DFT results

When CNNb2 (space group P-3m1, No. 164) (P-3m1 order with 8% unlike pairs) is calculated with PW91, the electronic density of states near the Fermi level (within about 0.4 eV) is 0.392 states/eV per atom.
When Nb3O8Ta (space group Cmmm, No. 65) (+5.4% shear strain between [010] and [100]) is calculated with PBEsol (remark: doubtful: this method may have relaxed the cell to another structure than the given one), the electronic density of states near the Fermi level (within about 0.4 eV) is 0.461 states/eV per atom.
We ran PBE+D3(BJ) on HfSe4V (space group P-3m1, No. 164) (-1% biaxial strain in the (0001) plane) and found that its electronic density of states near the Fermi level (within about 0.4 eV) is 0.460 states/eV per atom, its spin polarization around the Fermi energy is 53.28 %, its maximum atom-resolved spin moment is 1.186 μ_B, its E_strain is 1.665 meV per atom and its direction-averaged in-plane stress σip (positive for tension) is -1.267 GPa.
When Hf3SiNb2N6 (space group P-3m1) is calculated with revPBE, the electronic density of states near the Fermi level (within about 0.4 eV) is 0.336 states/eV per atom.
We ran PW91 on Au3CoCu2Sn6 (space group P-3m1, No. 164) and found that its electronic density of states near the Fermi level (within about 0.4 eV) is 0.443 states/eV per atom.
We ran PBEsol on Al7NiPt2Ru4 (space group P4mm, No. 99) and found that its electronic density of states near the Fermi level (within about 0.4 eV) is 0.447 states/eV per atom.
When Sr2TiRuO6 (space group P4/mbm) (+2% biaxial strain in the (001) plane, other dimensions held) is calculated with WC, the electronic density of states near the Fermi level (within about 0.4 eV) is 0.298 states/eV per atom, the spin polarization around the Fermi energy is -27.55 % and the maximum atom-resolved spin moment is 1.161 μ_B.
We ran LDA on WMoS3O (space group Amm2) and found that its electronic density of states near the Fermi level (within about 0.4 eV) is 0.552 states/eV per atom.
When Mg5Co9P7 (space group P-6) (-2% uniaxial strain along [0001]) is calculated with LDA, the electronic density of states near the Fermi level (within about 0.4 eV) is 0.626 states/eV per atom.
We ran LDA on Mn2PtPd3Ni6 (space group Pmm2) and found that its electronic density of states near the Fermi level (within about 0.4 eV) is 1.218 states/eV per atom, its spin polarization around the Fermi energy is -25.42 % and its maximum atom-resolved spin moment is 3.554 μ_B.
We ran PBE+D3(BJ) on ReS2Se6W3 (space group P3m1, No. 156) and found that its electronic density of states near the Fermi level (within about 0.4 eV) is 0.246 states/eV per atom.
We ran PBE on N2NbTa (space group Amm2, No. 38) and found that its electronic density of states near the Fermi level (within about 0.4 eV) is 0.091 states/eV per atom.
When NbWMo2S8 (space group Pmm2) (+1.6% uniaxial strain along [100]) is calculated with rev-vdW-DF2, the electronic density of states near the Fermi level (within about 0.4 eV) is 0.298 states/eV per atom, the E_strain is 2.622 meV per atom and the uniaxial stress σ (positive in tension) is 3.041 GPa.
When HfO8Ti2W (space group Cm, No. 8) (+4.5% uniaxial strain along [010], other dimensions held) is calculated with PBEsol, the electronic density of states near the Fermi level (within about 0.4 eV) is 0.335 states/eV per atom, the E_strain is 27.22 meV per atom and the uniaxial stress σ (positive in tension) is 14.35 GPa.
When W2MoReS8 (space group P-6m2) (at 1.5 GPa) is calculated with rev-vdW-DF2, the electronic density of states near the Fermi level (within about 0.4 eV) is 0.292 states/eV per atom.
When CoFe3Pd8 (space group P2/m, No. 10) is calculated with LDA, the electronic density of states near the Fermi level (within about 0.4 eV) is 0.962 states/eV per atom, the spin polarization around the Fermi energy is -50.33 % and the maximum atom-resolved spin moment is 3.068 μ_B.
When FeMnNi9Pt (space group P4mm, No. 99) (+2% biaxial strain in the (110) plane) is calculated with revPBE, the electronic density of states near the Fermi level (within about 0.4 eV) is 1.125 states/eV per atom, the spin polarization around the Fermi energy is -44.58 % and the maximum atom-resolved spin moment is 3.346 μ_B.
When Nb2O8TiV (space group C2/m, No. 12) is calculated with PBE, the electronic density of states near the Fermi level (within about 0.4 eV) is 0.479 states/eV per atom, the spin polarization around the Fermi energy is 56.79 % and the maximum atom-resolved spin moment is 1.793 μ_B.
When Ta2Cr3NbC6 (space group Pmmm) (+1.5% uniaxial strain along [010], other dimensions held) is calculated with LAK, the electronic density of states near the Fermi level (within about 0.4 eV) is 0.226 states/eV per atom, the spin polarization around the Fermi energy is 28.36 % and the maximum atom-resolved spin moment is 2.613 μ_B.
When Ag6TeSe5 (space group P3m1) is calculated with PBE, the electronic density of states near the Fermi level (within about 0.4 eV) is 0.364 states/eV per atom.
When CuHgMgO3 (space group Pmm2, No. 25) (at 12 GPa) is calculated with r²SCAN, the electronic density of states near the Fermi level (within about 0.4 eV) is 0.408 states/eV per atom.
When B4N3Sb (space group C2/m) is calculated with r2SCAN+SOC (remark: doubtful), the electronic density of states near the Fermi level (within about 0.4 eV) is 0.099 states/eV per atom.
When IrO8Ru2V (space group Cmm2, No. 35) is calculated with LDA, the electronic density of states near the Fermi level (within about 0.4 eV) is 0.507 states/eV per atom.
When GeSiSn2 (space group Cm, No. 8) (-0.8% uniaxial strain along [100]) is calculated with PBE, the electronic density of states near the Fermi level (within about 0.4 eV) is 0.070 states/eV per atom, the E_strain is 0.565 meV per atom and the uniaxial stress σ (positive in tension) is -0.695 GPa.
We ran PBE on NiSi4Ti3 (space group Pmc21, No. 26) (+0.5% biaxial strain in the (001) plane) and found that its electronic density of states near the Fermi level (within about 0.4 eV) is 0.562 states/eV per atom, its E_strain is 0.435 meV per atom and its direction-averaged in-plane stress σip (positive for tension) is 0.971 GPa.
We ran BLYP on Co6LaSn4Y (space group P6/mmm, No. 191) (remark: doubtful) and found that its electronic density of states near the Fermi level (within about 0.4 eV) is 0.921 states/eV per atom.
We ran rev-vdW-DF2 on FeSe (space group Cmme, No. 67) (+1.5% biaxial strain in the (001) plane, other dimensions held) and found that its electronic density of states near the Fermi level (within about 0.4 eV) is 0.650 states/eV per atom, its maximum atom-resolved spin moment is 1.472 μ_B, its E_strain is 2.828 meV per atom and its direction-averaged in-plane stress σip (positive for tension) is 1.669 GPa.
When AgZr2 (space group Cmmm, No. 65) is calculated with PBE, the electronic density of states near the Fermi level (within about 0.4 eV) is 1.378 states/eV per atom and the relative energy E_rel (reference: I4/mmm ordering) is 161.8 meV per atom.
When Au3InO2 (space group Pmma, No. 51) (+1.5% uniaxial strain along [001]) is calculated with rev-vdW-DF2, the electronic density of states near the Fermi level (within about 0.4 eV) is 0.191 states/eV per atom.
We ran LDA on Ca2Ir2O5 (space group Pbam, No. 55) and found that its electronic density of states near the Fermi level (within about 0.4 eV) is 0.540 states/eV per atom.
We ran PBE on Al2C4Nb3Ti3 (space group P-3m1, No. 164) (+1% biaxial strain in the (0001) plane) and found that its electronic density of states near the Fermi level (within about 0.4 eV) is 0.321 states/eV per atom.
When AgCu5Sn2 (space group Pm, No. 6) (+3% biaxial strain in the (100) plane) is calculated with optB88-vdW, the electronic density of states near the Fermi level (within about 0.4 eV) is 0.261 states/eV per atom.